Simulation summary

Formula, Space group, System, Method, Remark, Result
formation of Al(CH3CH(CH2)CH3)3I* and Cu* from Al(CH3CH(CH2)CH3)3* and CuI* on the Al-terminated (001) facet of θ-phase CuAl2, -, -, r2SCAN+rVV10//rev-vdW-DF2, this method puts whole depositions too far uphill; the surface itself rearranges, reaction energy (each species adsorbed separately) 0.27 eV
amorphous ternary oxide containing indium and zinc in a mole ratio of 1 to 1, -, "O atom (bonded to 2 In and 2 Zn; 3.46 Å from the defect) at interstitial H (charge +1; as a hydroxyl; nearest metals Zn at 2.5 Å, Zn at 2.5 Å, In at 2.8 Å, In at 2.9 Å and In at 3.1 Å)", r2SCAN meta-GGA, such values missed their lab check; a learned potential made the glass, quadrupole coupling C_Q of ¹⁷O 2.32 MHz; field-gradient asymmetry η 0.79
single Rh atom on freestanding 1T-SnS2 monolayer with two S vacancies at nearest sites on opposite faces, -, -, rev-vdW-DF2 on r2SCAN+rVV10 geometries, not checked against measurements, barrier to pass through the sheet from where it lands 2.01 eV
reaction Al(C2H5)2(Cp)* → Al(C2H5)2* + (Cp)* on Al/Ni-terminated NiAl(110), -, -, rev-vdW-DF2, this method missed its lab check; no saddle was found on the path, energy of the proposed path's top above the adsorbed reactant 0.12 eV; energy of the proposed path's top relative to the gas-phase reactant -1.24 eV
bare W(110) surface, -, "reaction HfCp(NMe2)3 → C11H22HfN3* + H* (by C-H scission; HfCp(NMe2)3 = (cyclopentadienyl)tris(dimethylamido)hafnium) at a full inhibitor layer of N,N-dimethylaniline (bound by PhNMe2 → C8H10N* + ½ H2; 2.0 per nm²), less one molecule per cell,, 1.48 nm² cell, gas at 10 Pa", transition-state theory on optB88-vdW//r2SCAN+rVV10, not checked against measurements; with estimated vibrations, Arrhenius activation energy of the reaction from the adsorbed state (250 °C) 0.44 eV; log10 of the rate constant of the reaction from the adsorbed state in s⁻¹ (250 °C) 8.9; log10 of the reverse rate constant in s⁻¹ (250 °C) 1.7; log10 of the reaction probability per collision (250 °C) 0.0
amorphous InGaZnO4 with an O vacancy, -, 168-atom sample no. 7, HSE06 hybrid DFT, a learned potential made the glass; not checked against measurements; the RPA puts such levels lower in energy, "transition level below conduction band (+2/0, between each charge's most stable site) -0.25 eV"
AlN, -, chlorine at an interstitial site, G₀W₀@r2SCAN + r2SCAN relaxation energies, a lower state may be missing; not converged with the cell's size; the host's gap may be too narrow; not checked against measurements, transition level above valence band (+1/-1) 3.38 eV
Co, P63/mmc, "Fe on Co's site at the prismatic ⟨a⟩ edge dislocation, Burgers vector 1/3⟨11-20⟩, line along [0001], glide plane (1-100), one defect per 8.2 Å of line", r2SCAN on RPBE geometries, this method missed its lab check in other metals; this method wrongly puts fcc cobalt below hcp, binding energy to the dislocation (positive if they attract) 0.53 eV
polar Pca2₁ phase of ZrO2 with 6.25 cat.% Y and compensating vacancies on 1.56% of O sites, -, "(001) film at -3% biaxial strain, one quasi-random Zr30Y2O63 cell, single domain, axis 1 the long one and 3 along the polarization as counted from fluorite", r2SCAN+rVV10, functionals disagree widely, clamped-ion piezoelectric constant e33 0.67 C/m²; internal-strain part of the piezoelectric constant e33 -1.31 C/m²
a free-standing (011) film of 8 cation layers cut from polar orthorhombic (Pca21) ZrO2, -, "polar axis c, with 2 H2O taken up on each face and 1 × (H⁺ taken off on the positive face and H⁺ added on the negative face) per 38 Å² cell", r2SCAN+rVV10, not checked against measurements, mean bond length of O bound to 3 cations (at the polarization's negative face) 2.10 Å; mean Bader charge of O bound to 3 cations (at the polarization's negative face) -1.30 e; mean bond length of OH bound to 1 cation (at the polarization's negative face) 2.08 Å; mean Bader charge of OH bound to 1 cation (at the polarization's negative face) -0.69 e; mean bond length of OH bound to 2 cations (at the polarization's negative face) 2.26 Å; mean Bader charge of OH bound to 2 cations (at the polarization's negative face) -0.73 e
β-Ga2O3, C2/m, "Si on Ga's site, charge +1, on the Ga site with 4 O at 1.84 to 1.87 Å, atom: Ga with 4 O at 1.83 to 1.89 Å, 3.0 Å from the defect", r2SCAN meta-GGA, -, Bader charge of Ga (ground state) 1.92 e; change in the Bader charge of Ga (from the perfect crystal) 0.01 e
the reaction NH* → H* + N* on Al/Ir-terminated IrAl(110), -, -, harmonic transition-state theory on optB88-vdW//rev-vdW-DF2, the same calculation in rev-vdW-DF2 missed its lab check on barriers, "log10 of the forward rate constant in s⁻¹ (200 °C) -1.9; log10 of the forward rate constant in s⁻¹ (300 °C) 0.8; log10 of the forward rate constant in s⁻¹ (400 °C) 2.7; log10 of the backward rate constant in s⁻¹ (300 °C, per site at unit coverages) 2.6"
a-In–Ga–Zn–O with cation ratio In:Ga:Zn = 4:1:1, -, "O atom (bonded to 3 In and 1 Ga at 2.05 to 2.29 Å), defect-free, quenched sample 1", LAK on r2SCAN geometries, such values missed their lab check; a learned potential made the glass, quadrupole coupling C_Q of ¹⁷O -1.67 MHz
excess Li atom in non-crystalline Si4O5N2, -, "charge 0, mean over cells' lowest sites", r2SCAN meta-GGA, not checked against measurements; a learned potential made the glass; charge or spin leaves the guest in some cells, solution energy (against bulk Li) -1.07 eV; solution energy (against a free Li atom) -2.64 eV
electron-attachment-induced CO loss from gas-phase Pt(CO)2(PH3) giving Pt(CO)(PH3)⁻, -, -, r2SCAN-D4//ωB97X-D3(BJ), not checked against measurements, thermochemical threshold energy at 0 K 0.92 eV
decomposition of adsorbed Ru(CH3CH(CH2)CH3)Cl3 into adsorbed RuCl3 and adsorbed CH3CH(CH2)CH3 on the Al-terminated (100) surface of RuAl, -, -, RPBE//rev-vdW-DF2, -, activation barrier from the adsorbed reactant 1.24 eV
Si2I6(s), -, "molecular crystal, space group R-3, 1 formula unit per primitive cell", PBE0-D4//rev-vdW-DF2, the same calculation in rev-vdW-DF2 missed its lab check on differences between like compounds; melting and decomposition are ignored, log10 of the vapor pressure in Pa (25 °C) -7.1; log10 of the vapor pressure in Pa (125 °C) -1.5; log10 of the vapor pressure in Pa (175 °C) 0.3; log10 of the vapor pressure in Pa (225 °C) 1.8; sublimation temperature at a vapor pressure of 1 Torr 511 K
Ru(0001)-(2×2) with 0.25 ML of O in hcp sites, -, "C atom (bonded to 3 H and Pt, and to Ru of the surface) of intact adsorbed Pt(MeCp)Me3, coverage 0.99 per nm²", r2SCAN ΔSCF on r2SCAN+rVV10 geometries, "not checked against measurements; partly dissociated, with a bond stretched by over 18%", "core-level C 1s binding-energy shift (relative to C bonded to 3 H and Pt in gaseous Pt(MeCp)Me3, after adding the adsorbate-free surface's work function) -0.34 eV; initial-state part of the C 1s shift (relative to C bonded to 3 H and Pt in gaseous Pt(MeCp)Me3, after adding the adsorbate-free surface's work function) 2.06 eV; final-state (screening) part of the C 1s shift (relative to C bonded to 3 H and Pt in gaseous Pt(MeCp)Me3, after adding the adsorbate-free surface's work function) -2.40 eV"
"P42/nmc HfO2 containing 12.5 cation% Al, 6.25 cation% Ge and compensating vacancies on 3.12% of O sites", -, "stress-free, one quasi-random Hf26Al4Ge2O62 cell", r2SCAN+rVV10, "not checked against measurements; the tetragonal cell is distorted, and is tetragonal only on average", Hill bulk modulus 198 GPa; Hill shear modulus 74 GPa
CH2CCCCH adsorbed on Co/Si-terminated CoSi2(110), -, -, RPBE//rev-vdW-DF2, the same calculation in rev-vdW-DF2 missed its lab check, formation energy (against CH4(g) and H2(g)) 7.99 eV
wurtzite Ga0.75Sc0.25N with Al on 16.7% of the cation sites, -, "stress-free, one quasi-random Ga28Sc12Al8N48 cell, single domain", r2SCAN+rVV10, this method missed its lab check, "piezoelectric constant d33 9.9 pm/V; piezoelectric constant d31 -3.9 pm/V; piezoelectric constant d15 -3.2 pm/V; piezoelectric constant d33,f of a clamped film (along c) 6.30 pm/V"
diamond cubic Si, Fd-3m, "interstitial C next to interstitial H, charge +1, Cs symmetry, local vibrational mode: the highest of 7, mainly a stretch of C-H", RPBE at r2SCAN's lattice, -, "harmonic wavenumber (64-site cell, one k-point) 2905 cm-1"
an isolated pair of neutral Ga and Mo atoms, -, "lowest electronic state found, spin-unrestricted", scalar-relativistic r2SCAN, -, net number of unpaired spins (0.3 Å apart) 1; net number of unpaired spins (0.35 Å apart) 1; net number of unpaired spins (0.4 Å apart) 1; net number of unpaired spins (0.45 Å apart) 1; net number of unpaired spins (0.5 Å apart) 1; net number of unpaired spins (0.6 Å apart) 1
β-Si3N4(0001) with 6.0 OH and 6.0 NH per nm², -, "reaction O-H* + MoCl5 → O-MoCl4* + HCl at a full inhibitor layer of (dimethylamino)trimethylsilane (bound by SiMe3(NMe2) + H* → SiC3H9* + C2H7N; 2.0 per nm²), 1.50 nm² cell, gas at 10 Pa", transition-state theory on rev-vdW-DF2//r2SCAN+rVV10, "not checked against measurements; from a constrained structure, not a true saddle; the slab has a lower form; with estimated vibrations", "log10 of the net rate per site in s⁻¹, ignoring competing reactions (250 °C) -16.3; log10 of the net rate per site in s⁻¹, ignoring competing reactions (400 °C) -12.9; log10 of the net rate per site in s⁻¹, ignoring competing reactions (550 °C) -10.6"